First-principles data

| crystal | symmetry | case | theory | remark | net magnetic moment of the simulation cell (spin only) [μB] | maximum spin magnetic moment on a single atom [μB] |
|---|---|---|---|---|---|---|
| monoclinic Al4InScN6 | Cm, No. 8 | substitutional Cd on the Al site (Cd(Al)) (site 2 of 2), 25% Cd | DFT-LDA | doubtful | 0.354 | 0.093 |
| trigonal GaInCu2O4 | P-3m1, No. 164 | substitutional Pb on the Ga site (Pb(Ga)), 1 in 4 | DFT-LDA | doubtful | 0.033 | 0.010 |
| MoSeS | P-3m1 | Sb substituting for Se (site 1 of 2), 8.33% Sb | r²SCAN | doubtful: the moment doesn't fit the electron count, so bands are partly filled on this k-mesh | 0.647 | 0.116 |
| hexagonal SnAlN2H | P-6m2, No. 187 | neutral Al antisite on the Sn site (Al(Sn)), 30-atom cell | rSCAN | doubtful | 0.382 | 0.054 |
| tetragonal Zr3HfO8 | I-42m, No. 121 | substitutional Nb on the Zr site (Nb(Zr)) (site 1 of 2), 1 in 6 | SCAN | - | 1 | 0.863 |
| carbon | - | N at a substitutional site (N(C)) in a sheet, 1 in 32 | TPSS | doubtful: the moment doesn't fit the electron count, so bands are partly filled on this k-mesh | 0.556 | 0.067 |
| Ba2TiMnO6 | Fm-3m | Pb substituting for Ba, 1 in 8 | r²SCAN | not the ground state | 12 | 2.727 |
| rhombohedral bismuth indate | R32, No. 155 | neutral missing In atom (v(In)), 30-atom cell | AM05 | doubtful | 0.125 | 0.018 |